{"compound": "MgGa", "space_group": "No. 63", "system": "(001)-oriented surface, 10.3 Å film", "method": "TM", "remark": "doubtful", "DOS near EF (about ±0.2 eV) [states/eV per atom]": 0.450}
{"compound": "RbO2F2", "space_group": "No. 12", "method": "DFT (LDA)", "DOS near EF (about ±0.2 eV) [states/eV per atom]": 0.854}
{"compound": "IrNi2", "space_group": "No. 139", "system": "(001)-oriented surface, 10.3 Å film", "method": "DFT-r2SCAN", "DOS near EF (about ±0.2 eV) [states/eV per atom]": 1.579}
{"compound": "Sc6NiZn5", "space_group": "No. 65", "system": "(010)-oriented surface, 13.9 Å film", "method": "DFT-PBEsol", "DOS near EF (about ±0.2 eV) [states/eV per atom]": 0.777}
{"compound": "TaW6", "space_group": "No. 148", "system": "(10-10)-oriented surface, 6.8 Å film", "method": "DFT-r2SCAN", "DOS near EF (about ±0.2 eV) [states/eV per atom]": 0.814}
{"compound": "Sc2HfZn6", "space_group": "P6/mmm", "system": "(10-10) surface, 6.4 Å film", "method": "r2SCAN+SOC", "DOS near EF (about ±0.2 eV) [states/eV per atom]": 0.983}
{"compound": "Fe3Ir8", "system": "slab cut parallel to the (100) plane, about 8 Å thick ({510} on the underlying cubic axes), with Rh for the outermost Ir", "method": "DFT-r2SCAN", "DOS near EF (about ±0.2 eV) [states/eV per atom]": 0.899, "spin polarization around the Fermi energy [%]": 3.58, "maximum site-projected spin moment [Bohr magnetons]": 3.365}
{"compound": "CrRh3", "space_group": "Pm-3m", "system": "(111) surface, 4.3 Å film", "method": "r2SCAN+rVV10", "remark": "doubtful", "DOS near EF (about ±0.2 eV) [states/eV per atom]": 1.166, "spin polarization around the Fermi energy [%]": 50.33, "maximum site-projected spin moment [Bohr magnetons]": 3.246}
{"compound": "MgNbCo2", "system": "slab cut parallel to the (110) plane, about 11 Å thick", "method": "DFT-PBEsol", "DOS near EF (about ±0.2 eV) [states/eV per atom]": 0.765, "maximum site-projected spin moment [Bohr magnetons]": 0.001}
{"compound": "TiCo6Al5", "space_group": "No. 65", "system": "(010)-oriented surface, 6.0 Å film", "method": "DFT-HSE06", "DOS near EF (about ±0.2 eV) [states/eV per atom]": 0.405}
{"compound": "ZrNb2C3", "space_group": "Immm", "method": "optB88-vdW", "DOS near EF (about ±0.2 eV) [states/eV per atom]": 0.326}
{"compound": "Mg4In2N", "space_group": "I41/amd", "system": "(110) surface, 7.7 Å film", "method": "r2SCAN+rVV10", "remark": "doubtful", "DOS near EF (about ±0.2 eV) [states/eV per atom]": 0.386}
{"compound": "Hf6ZnSn2", "space_group": "No. 189", "method": "HISS", "DOS near EF (about ±0.2 eV) [states/eV per atom]": 0.542}
{"compound": "Cu8In", "space_group": "No. 139", "system": "(100)-oriented surface, 3.9 Å film", "method": "DFT (LDA)", "DOS near EF (about ±0.2 eV) [states/eV per atom]": 0.325}
{"compound": "Zn2Al7", "space_group": "No. 162", "system": "(10-10)-oriented surface, 4.2 Å film", "method": "r2SCAN+D3(BJ)", "DOS near EF (about ±0.2 eV) [states/eV per atom]": 0.372}
{"compound": "Ti2RuNi2Al5", "space_group": "No. 123", "system": "(110)-oriented surface, 4.1 Å film", "method": "DFT-r2SCAN", "DOS near EF (about ±0.2 eV) [states/eV per atom]": 0.558, "spin polarization around the Fermi energy [%]": -9.45, "maximum site-projected spin moment [Bohr magnetons]": 0.792}
{"compound": "YAu2Ga2", "space_group": "No. 129", "method": "MS1", "DOS near EF (about ±0.2 eV) [states/eV per atom]": 0.438}
{"compound": "PdZn5", "space_group": "No. 65", "system": "(010)-oriented surface, 11.5 Å film", "method": "r2SCAN+SOC", "remark": "doubtful", "DOS near EF (about ±0.2 eV) [states/eV per atom]": 0.247}
{"compound": "VNiGa", "space_group": "No. 187", "system": "(11-20)-oriented surface, 6.1 Å film", "method": "DFT-HSE06", "DOS near EF (about ±0.2 eV) [states/eV per atom]": 0.682}
{"compound": "NbMo3", "space_group": "No. 225", "system": "(110)-oriented surface, 11.2 Å film", "method": "DFT-r2SCAN", "remark": "doubtful", "DOS near EF (about ±0.2 eV) [states/eV per atom]": 0.709}
{"compound": "Ag5Cu2", "space_group": "C2/m", "system": "(100) surface, 9.5 Å film", "method": "DFT (LDA)", "DOS near EF (about ±0.2 eV) [states/eV per atom]": 0.297}
{"compound": "CrCo3", "space_group": "P63/mmc", "system": "(0001) surface, 7.8 Å film", "method": "DFT-PBEsol", "remark": "doubtful", "DOS near EF (about ±0.2 eV) [states/eV per atom]": 1.009, "spin polarization around the Fermi energy [%]": -74.28, "maximum site-projected spin moment [Bohr magnetons]": 1.917}
{"compound": "SrY2Ni4Ga2", "space_group": "No. 12", "method": "vdW-DF2", "DOS near EF (about ±0.2 eV) [states/eV per atom]": 0.624}
{"compound": "K2NiF4-type Sr2VO4", "system": "(100)-oriented surface, 5.7 Å film", "method": "r2SCAN+rVV10", "DOS near EF (about ±0.2 eV) [states/eV per atom]": 0.111, "spin polarization around the Fermi energy [%]": 99.43, "maximum site-projected spin moment [Bohr magnetons]": 1.277}